Simulation summary

LaIrGa<sub>3</sub> (space group No. 107), on the lattice of LaNiGa3
functional: DFT-r2SCAN
remark: without LO-TO splitting
highest phonon wavenumber at q = 0 (without LO–TO splitting): 255 cm-1